Simulation summary

Compound; Symmetry; Theory; Computed E_g (with SOC) [eV]; measured
Au₃Ga₂Te₄; C2/c; r2SCAN+rVV10; 0.00; -
Y6Bi2TeSe3; C2/m; r2SCAN+rVV10; 0.00; -
ScPtGa₄; Cmcm; r²SCAN; 0.00; -
Hf₅CoRh₄; P4/mmm; r²SCAN; 0.00; -
Mo2TeSe2S; P3m1; r2SCAN+rVV10; 0.00; -
Y3PTe2; P-3m1; HSE; 0.00; -
Mn₂WAl; Fm-3m; r²SCAN; 0.00; -
mercury (Hg); P6/mmm; r²SCAN; 0.00; Hg (solid): band gap 0 eV (a metal, no gap)
PdSbTe; P3m1; r²SCAN; 0.00; PdSbTe (cobaltite type): band gap 0 eV (a metal, no gap)
HgP₂; C2/m; HSE; 0.00; -
CsAg2IrCl8; P-1; r2SCAN+rVV10; 0.00; -
La3Te5; P63/mcm; r2SCAN+rVV10; 0.00; -
Ba₂AuSb; P4/mmm; HSE; 0.00; -
MnIO₂; R-3m; r2SCAN+U; 0.00; -
Y₃Rh₉Sn₃As₂; P-62m; HSE; 0.00; -
Au₆Ga₂Sn; C2/m; r²SCAN; 0.00; -
AuGaCl₅; C2/c; r2SCAN+rVV10; 0.00; -
PtTeSe; P3m1; HSE; 0.00; -
Ti₃VC₂Sb₂; P3m1; r²SCAN; 0.00; -
VIr₂Pt; Ama2; r²SCAN; 0.00; -
Mo₂Rh₃Ir₃; Amm2; r²SCAN; 0.00; -
Li2PdPtH6; R-3; HSE; 0.00; -
La₃PtBi; Pnma; r2SCAN+rVV10; 0.00; -
AuSb₃Se₃; P2₁/m; HSE; 0.00; -